Computed values

Compound & Case & Functional & Remark & Result \\
\hline
amorphous SiO$_{2}$ film surface with an areal OH density of 4.1/nm² & reaction C3H9OSi* + H* → C3H10OSi at a full inhibitor layer of (diethylamino)trimethylsilane (bound by SiMe3(NEt2) + H* → SiC3H9* + C4H11N; 2.8 per nm²), 1.45 nm² cell & rev-vdW-DF2//r2SCAN+rVV10 & r2SCAN+rVV10 missed its lab check on layers' densities and losses; a lower path may exist; an unconfirmed saddle; one patch of a glass that a learned potential made; the slab has a lower form & kinetic barrier 1.40 eV \\
H/Si(111) & reaction SiH2(g) + H* → SiH3* (insertion in a surface bond) at a surface Si atom, 1.15 nm² cell & r2SCAN+rVV10 & not checked against measurements; no saddle was found & reaction barrier referenced to the starting point of the path 0.00 eV \\
otherwise H-covered Si(001)-2×1 & reaction F* + H* → HF(g) (recombinative desorption) at neighbouring atoms of two dimers in one row (Ge-F and Ge-H), 2.36 nm² cell & HSE06-D3(BJ)//r2SCAN+rVV10 with a CCSD(T) cluster correction & r2SCAN+rVV10 missed its lab check on barriers; a state with two lone dangling bonds may have a lower, spin-polarized form & activation energy barrier (E$_{a}$) 2.10 eV; reverse activation energy from the adsorbed products 0.28 eV \\
non-crystalline Si$_{3}$N$_{4}$ with 4.3 surface NH$_{2}$ and 4.3 surface NH per square nanometer & reaction NH2* + aniline → NHPh* + NH3, 1.16 nm² cell & rev-vdW-DF2//r2SCAN+rVV10 & r2SCAN+rVV10 missed its lab check on barriers; its edge-sharing tetrahedra may be unusually reactive; one patch of a glass that a learned potential made; the adsorbed and transition states count from slightly different forms of the surface; the slab has a lower form & surface reaction barrier starting from the adsorbed state 1.72 eV \\